HSE06 gives the (1 0 0) face of orthorhombic perovskite scandium aluminate (t_film = 7.8 Å) a theoretical band gap of 4.81 eV.

HSE12s gives the (0 0 1) face of Au3Cu (Pmmn, #59) (t_film = 9.8 Å) a theoretical band gap of 0.00 eV. Experimentally, bulk Au3Cu (ordered L1_2, Pm-3m) has a band gap of 0 eV (metallic, no gap).

HSE06 gives Rh2AgSi (P4/mmm, #123) a theoretical band gap of 0.00 eV.

HSE06 gives the (0 1 0) face of CdHg2Zn2Se5 (Imm2, #44) (t_film = 8.3 Å) a theoretical band gap of 1.67 eV.

LDA gives the (1 1 0) face of Ca4Al2N (I41/amd, #141) (t_film = 6.8 Å) a theoretical band gap of 0.00 eV.

r2SCAN predicts that the (11-20) face of RbGdO2 (R-3m, #166) (t_film = 7.0 Å) has a theoretical band gap of 2.33 eV.

vdW-DF-C09 predicts that the (11-20) face of RbLuO2 (P63/mmc, #194) (t_film = 6.8 Å) has a theoretical band gap of 2.04 eV.

optB88-vdW predicts that the (0 1 0) face of Rb2CuTaSe4 (Fddd, #70) (t_film = 13.8 Å) has a theoretical band gap of 1.42 eV.

r2SCAN predicts that the (0 1 0) face of In4GaAs3Sb2 (Cm, #8) (t_film = 8.7 Å) has a theoretical band gap of 1.17 eV.

N12-SX predicts that a (001) film of ScAs (about 14 Å thick, with Ti for the outermost Sc) has a theoretical band gap of 0.00 eV.

GW (G0W0 from PBEsol) predicts that Ca2MgO3 (Immm, #71) has a theoretical band gap of 5.89 eV.

vdW-DF-C09 predicts that Pd4Pt4Si (Cm, #8) has a theoretical band gap of 0.00 eV.

HSEsol predicts that Y4Co2NiGa (Pmm2) has a theoretical band gap of 0.00 eV.

HSE06 predicts that the (100) surface of MgIn2Ga2 (P4/mbm) (10.8 Å film) has a theoretical band gap of 0.00 eV.

PBEsol+DMFT gives B2 rhodium aluminide (Pm-3m, #221) a theoretical band gap of 0.00 eV.

WC gives Sr2AgPdNi2Au6 (C2) a theoretical band gap of 0.00 eV.

r2SCAN gives the (0 1 0) face of InAl2NAs2 (Cm, #8) (t_film = 5.6 Å) a theoretical band gap of 0.95 eV.

LDA gives the (1 0 0) face of LaIrRhSnP (P4/nmm, #129) (t_film = 6.2 Å) a theoretical band gap of 0.00 eV.

HSE06 predicts that the (11-20) face of Mg3Y2Au4 (P-3m1, #164) (t_film = 9.5 Å) has a theoretical band gap of 0.00 eV.

HSEsol gives a (10-10)-oriented film of Sc6Zr2Ag (approximately 15 Å thick, indexed in the ordered unit cell, with Lu on the outermost Sc sites) a theoretical band gap of 0.00 eV.

HSE06 gives the (1 0 0) face of Cs2IrCl4Br2 (I4/mmm, #139) (t_film = 14.8 Å) (remark: doubtful: the cells may be in different spin or electronic states, so their differences needn't come from the stated change) a theoretical band gap of 1.06 eV.

mBEEF gives the (110) surface of ScNiSn (F-43m) (4.3 Å film) a theoretical band gap of 0.00 eV.

HSE06 predicts that the (11-20) surface of BaGeAs (P-6m2) (13.7 Å film) has a theoretical band gap of 0.00 eV.

r2SCAN+D3(BJ) predicts that the (0 0 1) face of BaIrO5 (P-1, #2) (t_film = 13.2 Å) has a theoretical band gap of 0.00 eV.